Calculated properties

| crystal | symmetry | method | result |
|---|---|---|---|
| In₄GaBi | #123 | r²SCAN | unscreened Drude plasma frequency ħω_p 8.42 eV; minimum unscreened ħω_p over polarizations 7.95 eV; lowest-energy plasmon 11.49 eV; plasmonic figure of merit −ε′/ε″ at 633 nm 1.9; solar-weighted absorptance of an optically thick sample 12 %; luminous transmittance of a 10 nm thick film 15 % |
| NiRhCuAl | #216 | r²SCAN | unscreened Drude plasma frequency ħω_p 4.96 eV; lowest-energy plasmon 16.57 eV; plasmonic figure of merit −ε′/ε″ at 633 nm 0.20; solar-weighted absorptance of an optically thick sample 40 %; luminous transmittance of a 10 nm thick film 25 %; absorptive part ε_2 of the interband dielectric function averaged from 800 to 2500 nm 30 |